Calculations on a Si vacancy with added 2 H (charge -2; 2.2 Å into the 4H-SiC from the interface; nearest its centre are H at 0.8 Å, H at 0.8 Å and C at 1.8 Å) in a stack of SiO2 layer on the 4H-SiC(11-20) surface with PBEsol on HSE06 geometries (remark: atoms' shifts narrowly missed their lab check; one small model of the interface) yield an initial-state Si 2p core-level shift (CLS) in binding energy due to the defect for a single atom at 2.9 Å from its centre (highest in value of 3 inequivalent sites there) of -0.87 eV, a defect-induced Si 2p core-level binding energy shift (initial-state approximation, single atom at 3.0 Å from the defect centre, lower-valued of 2 groups there) of -1.11 eV, a defect-induced chemical shift of the silicon 2p binding energy (initial state, one atom, higher-valued of 2 environments at 3.0 Å from the defect centre) of -0.91 eV, a defect-induced Si 2p core-level binding energy shift (initial-state approximation, single atom at 3.1 Å from the defect centre, lower-valued of 2 groups there) of -1.23 eV, a defect-induced chemical shift of the silicon 2p binding energy (initial state, one atom, higher-valued of 2 environments at 3.1 Å from the defect centre) of -0.95 eV and an initial-state contribution to the defect-induced O 1s binding-energy shift of an atom 3.1 Å from the defect's center of -1.25 eV.